Simulation summary

When RbNa<sub>2</sub>NpO<sub>5</sub> (Immm, No. 71) is calculated with r²SCAN shifted to the HSE06 gap + spin-orbit coupling, the refractive index for 589 nm light polarised parallel to the a-axis is 1.92, the refractive index along the b axis at 589 nm is 1.93 and the c-axis refractive index at 589 nm is 1.94.
When HfS3 (P21/m) is calculated with r²SCAN+rVV10 shifted to the HSE06 gap, the refractive index n for 589 nm light polarised normal to (001) is 2.69, the refractive index along the b axis at 589 nm is 3.02 and the refractive index for 589 nm light polarised parallel to the a-axis is 3.04.
We ran r²SCAN+U+rVV10 shifted to the HSE06 gap on monoclinic KTi2Br6 (C2/m) and found that its refractive index along the b axis at 589 nm is 1.53, its refractive index (589 nm, nearly ⊥ ab plane) is 1.90 and its refractive index at 589 nm in a direction 7° from the a axis is 1.95.
When CsBaMg2F7 (P4/mmm) is calculated with r²SCAN shifted to the HSE06 gap, the refractive index perpendicular to the c axis at 589 nm is 1.48 and the c-axis refractive index at 589 nm is 1.47.
When FeB<sub>2</sub>O<sub>4</sub> (P-1, No. 2) is calculated with r²SCAN+U shifted to the HSE06 gap, the index of refraction at 589 nm along a principal axis tilted 28° from b is 1.82, the refractive index at 589 nm in a direction 31° from the a axis is 1.82 and the 589 nm refractive index for polarization 28° off the c-axis is 1.83.
When LaAg<sub>3</sub>Cl<sub>6</sub> (R-3, No. 148) is calculated with r²SCAN+rVV10 shifted to the HSE06 gap, the refractive index perpendicular to the c axis at 589 nm is 1.92 and the c-axis refractive index at 589 nm is 1.95.
When CsTmZnTe3 (Cmcm) is calculated with r²SCAN+rVV10 shifted to the HSE06 gap, the refractive index for 589 nm light polarised parallel to the a-axis is 2.89, the refractive index along the b axis at 589 nm is 2.60 and the c-axis refractive index at 589 nm is 2.85.
We ran r²SCAN+U+rVV10 shifted to the HSE06 gap on Rb<sub>3</sub>K<sub>3</sub>CrCl<sub>8</sub> (C2/m, No. 12) and found that its refractive index at 589 nm normal to the bc plane is 1.53, its refractive index along the b axis at 589 nm is 1.54 and its c-axis refractive index at 589 nm is 1.55.